| Formula | Symmetry | System | Functional | Remark | Formation energy [eV] |
|---|---|---|---|---|---|
| ordered Sc0.5Al0.5N | Pm, #6 | neutral Al vacancy (VAl) (site 1 of 4), 32-atom cell, μ_i = μ_i(pure element) | OFR2 | doubtful: it includes the strain energy of another functional's geometry | 8.7 |
| Mg5P8 | C2/m, #12 | neutral P vacancy (VP) (site 3 of 3), 26-atom cell, P-rich growth conditions | SevenNet-l3i5 (machine-learned potential) | - | 0.9 |
| CaAuAgIn | F-43m, #216 | neutral Ca vacancy (VCa), 32-atom cell, μ_i = μ_i(pure element) | HSE06 | doubtful: it includes the strain energy of another functional's geometry | 0.6 |
| Mg14YSc | P4/mmm | neutral H interstitial, 64-atom cell, from the pure elements | r2SCAN | - | -0.1 |
| YRu6As4 | P-6m2, #187 | neutral Ru vacancy (VRu) (12-fold site), 33-atom cell, μ_i = μ_i(pure element) | r²SCAN+D3(BJ) | doubtful: it includes the strain energy of another functional's geometry | 0.8 |
| gamma-Ag9In4 | - | neutral Ag vacancy (VAg) (site 5 of 6), 52-atom cell, Ag-rich growth conditions | r²SCAN+D4 | doubtful | 0.5 |
| LaBiRu2O6 | Imm2 | neutral O vacancy (site 3 of 3), 30-atom cell, from the pure elements | r²SCAN+D3(BJ) | doubtful: it includes the strain energy of another functional's geometry | 3.5 |
| ordered Mg0.5Zn0.5S | P-4m2, #115 | neutral He interstitial (He_i), in-plane strain: +1.5% biaxial, plane: (001), cell size: 32 atoms, μ_i = μ_i(pure element) | MACE-MPA-0 (machine-learned potential) | - | 0.3 |
| HgZn5S4Te2 | R3, #146 | neutral S vacancy (VS) (site 2 of 2), 24-atom cell, μ_i = μ_i(pure element) | r2SCAN | - | 2.8 |
| NaSr2LaS4 | P2/m, #10 | neutral La-on-Sr antisite (LaSr) (site 2 of 2), 32-atom cell, μ_i = μ_i(pure element) | N12 | doubtful: it includes the strain energy of another functional's geometry | -0.2 |
| TaMnPt2 | P4/mmm, #123 | neutral Mn-on-Ta antisite (MnTa), 32-atom cell, μ_i = μ_i(pure element) | PBEsol | - | 1.2 |
| HfZr2O | Pnna, #52 | neutral O vacancy (VO), 32-atom cell, μ_i = μ_i(pure element) | PBEsol | - | 5.8 |
| GeSiN2O | Pmm2, #25 | neutral Si-on-Ge antisite (SiGe), 40-atom cell, μ_i = μ_i(pure element) | r2SCAN | doubtful: the cell isn't fully relaxed | -2.9 |
| SbTe5 | P2/m, #10 | neutral Te vacancy (VTe) (next to 6 Te), 48-atom cell, Sb-rich growth conditions | r²SCAN+SOC | doubtful: it includes the strain energy of another functional's geometry | 0.6 |
| BaRhPd2Ga4 | R-3m, #166 | neutral Ba self-interstitial (Ba_i), 32-atom cell, μ_i = μ_i(pure element) | HSE06 | doubtful: it includes the strain energy of another functional's geometry | 3.4 |
| Ge2Si3C3 | Amm2, #38 | neutral C vacancy (VC) (site 2 of 2), 32-atom cell, μ_i = μ_i(pure element) | vdW-DF-cx | doubtful: it includes the strain energy of another functional's geometry | 0.9 |
| MgTiNb2O8 | C2, #5 | neutral Nb vacancy (VNb) (4-fold site), 24-atom cell, μ_i = μ_i(pure element) | vdW-DF2 | doubtful: the cell isn't fully relaxed | 15.3 |
| In2BiSbTe4 | P2/m, #10 | neutral Te vacancy (VTe) (next to 1 Bi, 3 In and 2 Sb), 32-atom cell, μ_i = μ_i(pure element) | r²SCAN-L | doubtful: it includes the strain energy of another functional's geometry | 0.8 |
| antiperovskite Ca3GeN | - | neutral Ge-on-N antisite (GeN), 35-atom cell, μ_i = μ_i(pure element) | PBEsol | - | 3.8 |
| ordered Hg0.5Zn0.5Se | Pmn2_1, #31 | neutral Se self-interstitial (Se_i), 32-atom cell, μ_i = μ_i(pure element) | PBEsol | - | 1.5 |
| TlAsTe2 | R3m, #160 | neutral As-on-Te antisite (AsTe) (site 2 of 2), 28-atom cell, μ_i = μ_i(pure element) | r2SCAN | - | 0.7 |
| Ca2Cu7Al3 | P2/m | neutral Ca vacancy, 24-atom cell, from the pure elements | HSE06 | doubtful: it includes the strain energy of another functional's geometry | 2.8 |
| UPS | P4/nmm, #129 | neutral S vacancy (VS), 24-atom cell, μ_i = μ_i(pure element) | PBEsol+D3(BJ)-ATM | doubtful: it includes the strain energy of another functional's geometry | 4.9 |
| Ba2CaUO6 | P21/c | neutral U vacancy, 40-atom cell, from the pure elements | HSE06 | doubtful: it includes the strain energy of another functional's geometry | 23.0 |